{"formula": "orthorhombic Ni₂NbZr", "sg": "Pmma, orthorhombic", "xc": "DFT (r2SCAN)", "bulk modulus [GPa]": 172}